Simulation summary

## Sc₅TiP₆ [No. 12]
r2SCAN meta-GGA results
electrons per atom (filled shells, Sc 3d): 1.8
electrons per atom (filled shells, Ti 3d): 2.7
band centre from the Fermi level (filled shells, Ti 3d): -2.90 eV
electrons per atom (filled shells, P 3p): 4.0
band centre from the Fermi level (filled shells, P 3p): -3.11 eV

## ZrRh₄Zn₂Sn [No. 123]
r2SCAN meta-GGA results
electrons per atom (filled shells, Zr 4d): 3.0
band centre from the Fermi level (filled shells, Zr 4d): -3.35 eV
electrons per atom (filled shells, Rh 4d): 8.6
band centre from the Fermi level (filled shells, Rh 4d): -2.90 eV
electrons per atom (filled shells, Zn 3d): 10
band centre from the Fermi level (filled shells, Zn 3d): -7.51 eV

## Hf₂PdPtSn₂ [No. 6]
r2SCAN meta-GGA results
electrons per atom (filled shells, Sn 5s): 1.3
band centre from the valence band top (filled shells, Sn 5s): -7.83 eV
electrons per atom (filled shells, Sn 5p): 3.1
band centre from the valence band top (filled shells, Sn 5p): -2.84 eV

## RhBi₃ [No. 62]
r²SCAN+rVV10 results
electrons per atom (filled shells, Rh 4d): 8.4
band centre from the Fermi level (filled shells, Rh 4d): -2.70 eV
electrons per atom (filled shells, Bi 6s): 1.9
band centre from the Fermi level (filled shells, Bi 6s): -10.96 eV
electrons per atom (filled shells, Bi 6p): 3.0
band centre from the Fermi level (filled shells, Bi 6p): -3.00 eV

## Ca₃Ga₄Ge₄ [No. 12]
r2SCAN meta-GGA results
electrons per atom (filled shells, Ge 4p): 3.1
band centre from the Fermi level (filled shells, Ge 4p): -3.37 eV

## SrTa2O6 [C2/m]
r2SCAN meta-GGA results
electrons per atom (filled shells, Ta 5d): 2.4
band centre from the valence band top (filled shells, Ta 5d): -3.18 eV
electrons per atom (filled shells, O 2p): 4.9
band centre from the valence band top (filled shells, O 2p): -1.91 eV

## Y₃RhGa₃Ge₂ [No. 189]
r2SCAN meta-GGA results
electrons per atom (filled shells, Ga 4p): 2.1
band centre from the Fermi level (filled shells, Ga 4p): -3.67 eV
electrons per atom (filled shells, Ge 4s): 1.3
band centre from the Fermi level (filled shells, Ge 4s): -9.19 eV
electrons per atom (filled shells, Ge 4p): 3.0
band centre from the Fermi level (filled shells, Ge 4p): -3.10 eV

## CaAg₃ [No. 166]
r2SCAN meta-GGA results
electrons per atom (filled shells, Ag 4d): 9.9
band centre from the Fermi level (filled shells, Ag 4d): -4.97 eV